Crystal	Case	Theory	Remark	ΔQ in the one-dimensional configuration coordinate diagram (+4/+3) [amu^½ Å]	Largest atom displacement on changing charge state, +4/+3 [Å]
cubic Sc2O3	N replacing O, net spin 1 μB at charge +4 and 2 μB at charge +3, in a metastable form at charge +3	r2SCAN	it has rearranged away from the named sites; one charge is never the lowest (negative U); a lower electronic state was found	2.17	0.16